crystal & space group & functional & calculated E$_{gap}$ [eV] \\
\hline
Li$_{2}$Ca$_{2}$SiTe & Pmc2$_{1}$, #26 & hybrid DFT (HSE06) & 0.6 \\
FrRb$_{11}$(OCN)$_{12}$ & C2, #5 & r2SCANh & 5.9 \\
Cs$_{3}$B$_{4}$C$_{32}$ & P2/m, #10 & DFT (r2SCAN) & 0.0 \\
SrCa3Lu8O16 & Pmc21 & hybrid DFT (HSE06) & 5.3 \\
KLiBa2Th4CO3F12 & Cmmm & hybrid DFT (HSE06) & 4.2 \\
MgSO3 & R-3 & hybrid DFT (HSE06) & 6.4 \\
barium tetragermanate & Pnc2, #30 & hybrid DFT (HSE06) & 5.1 \\
PdGa$_{15}$O$_{17}$F$_{15}$ & P2, #3 & hybrid DFT (HSE06) & 2.4 \\
Ca2GaAl3O8 & Pm & hybrid DFT (HSE06) & 6.2 \\
KLuTe2 & R-3m & hybrid DFT (HSE06) & 2.1 \\
Mg$_{7}$Cu$_{8}$CdP$_{8}$ & Pm, #6 & hybrid DFT (HSE06) & 0.4 \\
BeGe$_{20}$Si$_{10}$N$_{40}$ & Pm, #6 & hybrid DFT (HSE06) & 3.9 \\